Calculations on La3Cu2Ge4 [P-62m] with r2SCAN meta-GGA yield a density of 6.86 g/cm³, an energy above competing phases of 17 meV/atom, a cohesive energy of 4.70 eV/atom and a states at Fermi level of 0.32 per eV per atom.
With r2SCAN+rVV10, we obtain for the (311) surface of Sr2YNbO6 [Fm-3m] (remark: perhaps lowered by a distortion) a surface energy of 1.33 J/m².
With r2SCAN meta-GGA, we obtain for the MgGaF₅ (114̄) surface [P1, #1] a surface energy of 0.53 J/m².
With r2SCAN+rVV10, we obtain for V₂O₃(SO₄)₂ [C2/c, #15] a density of 3.17 g/cm³ and a cohesive energy of 5.05 eV/atom.
With HSEsol, we obtain for antiperovskite Mg₃AsN a volume of 14.6 Å³ per atom.
Calculations on the MoF₃ (011̄2) surface [R3̄c, #167] with r2SCAN meta-GGA (remark: may be polar) yield a surface energy of 1.01 J/m².
With r2SCAN meta-GGA, we obtain for ordered Cd₀.₇₅Zn₀.₂₅Se [P4̄3m, #215] a density of 5.49 g/cm³, an energy above competing phases of 9 meV/atom and a cohesive energy of 2.63 eV/atom.
With r2SCAN meta-GGA, we obtain for CdGaAsS [R3m, #160] a density of 5.02 g/cm³, an energy above competing phases of 12 meV/atom and a cohesive energy of 3.05 eV/atom.
With r2SCAN meta-GGA, we obtain for cubic BaZrO₃ an electronic permittivity of 4.48, a lowest optical vibration of 104 cm⁻¹ and a highest vibration at Γ, with the longitudinal shift of 691 cm⁻¹. When it is measured, the electronic permittivity is 4.
Calculations on BiRuO₅ [P1, #1] with HSE06 hybrid DFT (remark: without spin-orbit coupling) yield a complexity factor of the electrons in HSE06 of 1, an electron mass in HSE06, in the lightest direction of 0.77 mₑ, an electron mass in HSE06, in the heaviest direction of 6.25 mₑ, a least vertical distance from the electrons' band to the next, near its edge, in HSE06 of 0.20 eV, an assured complexity factor of the electrons in HSE06 of 0.8 and an assured density-of-states mass of the electrons in HSE06 of 1.38 mₑ.
Calculations on zinc-blende BeS with r2SCAN meta-GGA yield a lattice thermal conductivity along a at 300 K by the Boltzmann equation in r2SCAN of 149.84 W/(m K), a lattice thermal conductivity along b at 300 K by the Boltzmann equation in r2SCAN of 149.84 W/(m K), a lattice thermal conductivity along c at 300 K by the Boltzmann equation in r2SCAN of 149.84 W/(m K), a free path beyond which half of the heat is carried at 300 K by the Boltzmann equation in r2SCAN of 153.6 nm, a mean lattice thermal conductivity with one isotope of each element at 300 K by the Boltzmann equation in r2SCAN of 162.44 W/(m K) and a share of the heat-carrying phonons' scattering that is by four-phonon collisions at 300 K by the Boltzmann equation in r2SCAN of 5.2 %.
Calculations on MnI₂·2H₂O [C2/m, #12] with HSE06 hybrid DFT yield a calculated band gap of 3.89 eV.
With r2SCAN+rVV10, we obtain for the Zr₆CN₃ (011̄2) surface [R3, #146] a surface energy of 2.21 J/m².
With r2SCAN meta-GGA, we obtain for Ba3OTe2 [P4/nmm] a shear modulus of 16 GPa and a Young's modulus of 43 GPa.
Calculations on ZnScGaO₄ [R3m, #160] with at 0 K, r2SCAN+rVV10 yield a largest clamped Pockels coefficient r of 1.44 pm/V, a largest clamped n³r of 11.3 pm/V and a clamped n³r over the permittivity along the field in the best direction of 0.70 pm/V.
With r2SCAN meta-GGA, we obtain for Li₂NiGa [F4̄3m, #216] a volume of 12.4 Å³ per atom.
With r2SCAN, for the best-conducting or the mean polarisation, we obtain for Zr₃S [Cmcm, #63] (remark: above a zero of ε1 at 0.39 eV that is too damped to count) an energy of the lowest plasmon for the best-conducting or the mean polarisation of 7.77 eV.
Calculations on Bi₂Te₂Se [R3̄m, #166] with r2SCAN's bands fitted to HSE06's (with spin-orbit coupling) yield a band gap of the bands used, in HSE06 with spin-orbit coupling of 0.36 eV.
Calculations on beta-TeO₃ with r2SCAN with independent particles and HSE06's gap, where absorption reaches 1 per μm (remark: by direct transitions alone, 0.27 eV above the indirect gap) yield a photon energy at which absorption reaches 1 per μm of 2.89 eV.
Calculations on Mn₅Ga [Cmmm, #65] with r2SCAN meta-GGA yield a density of 6.51 g/cm³, an energy above competing phases of 16 meV/atom, a cohesive energy of 3.26 eV/atom and a states at Fermi level of 0.51 per eV per atom.
With r2SCAN+rVV10, we obtain for the Ni₂PdS₄ (001) surface [Imma, #74] a surface energy of 0.89 J/m².
Calculations on chalcopyrite CuAlS₂ [I4̄2d, #122] with full matrix elements in PBEsol, on HSE06's bands yield a hole mobility from full matrix elements of 62 cm²/(V s).
Calculations on Ba₂Mg₃F₁₀ [C2/m, #12] with Boltzmann equation in r2SCAN yield a share of the lattice thermal conductivity that is tunnelling between modes at 300 K by the Boltzmann equation in r2SCAN of 40.00 %, a ratio of the best direction's lattice thermal conductivity to the worst's at 300 K by the Boltzmann equation in r2SCAN of 1.30, a lattice thermal conductivity in its worst direction at 300 K by the Boltzmann equation in r2SCAN of 1.43 W/(m K), a mean width of the phonons, as a share of their frequency, at 300 K by the Boltzmann equation in r2SCAN of 4.10 % and a mean lattice thermal conductivity in r2SCAN at 300 K of 1.7 W/(m K).
Calculations on Ni₂B [I4/mcm, #140] with r2SCAN meta-GGA yield a spin polarisation of the current, negative for the minority spin of 0.00 %, a lowest plasma frequency of any direction of 4.69 eV, a highest plasma frequency of any direction of 5.79 eV, a resistivity times mean free path of 7.8 10⁻¹⁶ Ω m², a resistivity times mean free path, along the best axis of 5.8 10⁻¹⁶ Ω m² and a resistivity times mean free path, along the worst axis of 9.3 10⁻¹⁶ Ω m².